With r²SCAN, we obtain for CoZn₃ (space group P6₃/mmc, no. 194) a closest Zn–Zn contact distance of 2.58 Å and a dNN(Co–Zn) of 2.60 Å.
Calculations on TlSrIO₆ (space group P3̄1c, no. 163) with r²SCAN yield a dNN(I–O) of 1.89 Å, a dNN(Tl–O) of 2.26 Å and a dNN(Sr–O) of 2.54 Å.
Calculations on Hf2NiSi3 (space group Fmmm) with r²SCAN yield a dNN(Ni–Si) of 2.13 Å and a dNN(Hf–Si) of 2.83 Å.
With r²SCAN, we obtain for Tl₂Fe₂USe₄ (space group C2/m, no. 12) a dNN(Fe–Se) of 2.44 Å, a dNN(U–Se) of 2.88 Å and a dNN(Tl–Se) of 3.26 Å.